Calculated properties

Calculations on Sc- and Ta-codoped o-ZrO2 (Pca2₁), Sc at 6.25% and Ta at 6.25% of the cation sublattice (stress-free, one quasi-random Zr28Sc2Ta2O64 cell, uniform polarization reversal with the polar and spacer layers swapping roles) with r2SCAN (remark: not checked against measurements) yield an energy difference between the reversed and initial states at fixed dopant positions of 1.2 meV per formula unit and a switched charge density along c divided by two (P_s) of 51.7 μC cm⁻².
With CCSD(T)//PBE0-D3(BJ), we obtain for the gas-phase reaction ZnH(NMe2) → Zn(NMe2) + H a bond dissociation energy at 298 K (as an enthalpy) of 349.6 kJ mol⁻¹.
With RPBE on rescaled rev-vdW-DF2 geometries, we obtain for B substituting for one Ir atom at a depth of 1.8 Å in Ir(100) (B relaxes off the site) (remark: the same calculation in rev-vdW-DF2 missed its lab check on pure metals; the real surface reconstructs, unlike this one) a substitutional impurity formation energy (μ_B set by gaseous BH3 minus 3/2 H2, μ_Ir by bulk solid Ir) of -0.98 eV and a segregation energy E_seg with respect to the same type of site at a depth of 3.8 Å (negative if this site is favoured) of -1.63 eV.
With harmonic transition-state theory on optB88-vdW//rev-vdW-DF2, we obtain for cleavage of hydrogen from surface-bound N(CH3)2, with CH3NCH2 and H both staying adsorbed, on NiSi2(111) terminated by silicon (remark: the same calculation in rev-vdW-DF2 missed its lab check on barriers) a log10 of the forward rate coefficient in s⁻¹ at 200 °C of 3.3, a log10 of the forward rate coefficient in s⁻¹ at 300 °C of 4.9, a log10 of the forward rate coefficient in s⁻¹ at 400 °C of 6.0 and a log10 of the site-normalized backward rate constant in s⁻¹ at unit coverages, 300 °C of 9.4.
With DD-RSH-CAM, we obtain for a Pd_Zr center in monoclinic O2Zr a zero-phonon transition energy for electron capture by the q = -1 defect of 3.36 eV, a relaxation energy for electron capture in charge state -1 of 1.90 eV, an average vibrational quantum for electron capture by a centre of charge -1 of 48 meV, a classical nonradiative multiphonon (NMP) barrier for electron capture in charge state -1 of 0.28 eV, a photoluminescence peak energy for radiative recombination of a conduction-band electron with the defect in charge state -1 of 1.47 eV and a photoluminescence linewidth at room temperature for recombination of a conduction-band electron with the defect in charge state -1 of 0.83 eV.
With LAK, we obtain for AlB2 (P6/mmm) (remark: not checked against measurements) a specific Sharvin conductance, (0001) plane of 1.02 ×10¹⁵ S/m², a specific Sharvin conductance, (10-10) plane of 0.743 ×10¹⁵ S/m², a specific Sharvin conductance, (11-20) plane of 0.708 ×10¹⁵ S/m², a specific Sharvin conductance, (10-11) plane of 0.826 ×10¹⁵ S/m² and an orientation-averaged ballistic conductance per unit area of 0.822 ×10¹⁵ S/m².
With LDA, we obtain for wurtzite ZnO with 16.7% Ca on the cation sublattice (stress-free, one quasi-random Zn40Ca8O48 cell) (remark: not checked against measurements) an open-circuit LA velocity along c, v_L^D of 6.11 km/s.
Calculations on the aqueous cleavage of the Si-N bond of Si(NH2)3-NHSiH3 (a cluster model of silicon nitride) by HF with H3PO4 (3 further explicit waters, etchant at 1 mol/L, its parts already together, associative path) with ωB97M-V/SMD//B3LYP-D4 (remark: this method missed its lab check; the vibrations don't confirm a saddle) yield a Gibbs free energy change at 25 °C from the separated reactants to transition state 1 (Si-F bond-forming step) of 5.8 kJ mol⁻¹.
Calculations on an O atom (bonded to 2 Ga and 1 Zn; 2.81 Å from the defect) at an O vacancy holding one H (charge -1; as H on metal; the missing O was bonded to 2 Ga and 1 Zn; nearest metals Ga at 2.0 Å, Ga at 2.2 Å, In at 2.6 Å, Zn at 2.6 Å and Ga at 3.3 Å) in reduced-density amorphous InGaZnO4 (ρ = 5.24 g cm⁻³) with LAK on r2SCAN geometries (remark: such values missed their lab check; a learned potential made the glass; it may ionize in a larger cell; metals trap two of the electrons, and in HSE06 such forms are almost never as stable as charge +1) yield a ¹⁷O quadrupole coupling constant (C_Q) of 5.20 MHz.
With r2SCAN+rVV10, we obtain for one NH3 molecule in hydrogenated a-SiC containing 42 atom % H (Si40C44H60 supercell) (at one cell's bottleneck, centred 1.47 Å from the nearest atom of the undisturbed glass, closest contact H to H 1.58 Å) (remark: the glass is a bond-switching model; a lower path may be missing) a jump length across the barrier of 3.8 angstrom, a max. net displacement of a matrix atom in the diffusion jump of 0.6 angstrom, a ΔE‡ for that one hop from the shallower to the deeper site (coarser settings) of 1.19 eV and a single-hop migration barrier from the deeper site (coarser settings) of 1.28 eV.
With LAK on r2SCAN geometries, we obtain for an O atom (bonded to 2 In and 2 Zn; 3.77 Å from the defect) at an O vacancy holding one H (charge +1; as H on metal; the missing O was bonded to 1 Ga and 2 Zn; nearest metals Ga at 1.8 Å, Zn at 2.0 Å, Zn at 2.3 Å, Zn at 2.9 Å and Zn at 3.2 Å) in amorphous 5:1:3 indium-gallium-zinc oxide (remark: such values missed their lab check; a learned potential made the glass) a ¹⁷O quadrupole coupling constant (C_Q) of 0.72 MHz.
Calculations on Mo on Ti's site in tetragonal BaTiO3 (P4mm) with r2SCAN with HSE06 band edges + a polaron self-interaction correction (remark: the perfect host is probably unstable at 0 K; less sure for a partly filled d or f shell; the host's gap is unsure) yield a (2+/+) double donor level above the valence band of 2.46 eV, a (2+/+) double donor level below the conduction band of 0.85 eV, a (+/-) transition level above the valence band of 2.75 eV and a (+/-) transition level below the conduction band of 0.55 eV.